Calculated properties

B2GP-PLYP-D3(BJ)//ωB97X-D3(BJ) predicts that the gas-phase EI fragmentation pathway NiI2 + e⁻ → NiI + I⁺ + 2e⁻ (remark: not checked against measurements; includes a large, rough spin-orbit shift) has a thermochemical threshold at 0 K of 12.13 eV.